Simulation summary

Task: estimate the r2SCAN+rVV10 result for the neutral gallium vacancy (VGa) in Ga2SiSe (space group I-42d, tetragonal) (Ga-rich).
Answer: energy of formation 2.27 eV

Task: estimate the r2SCAN meta-GGA result for the (01-15) surface of Mg2Zn7 (space group R-3m).
Answer: surface energy σ 0.92 J/m²

Task: estimate the r2SCAN+rVV10 result for Ta2PdSe6 (space group C2/m).
Answer: interlayer sliding barrier 5.03 meV/Å^2 and energy barrier for interlayer sliding at the more resistant gap if two exist 5.03 meV/Å^2

Q: What does r2SCAN meta-GGA give for WGe2 (space group P6222, hexagonal)?
A: The E_form is 0.22 eV atom⁻¹.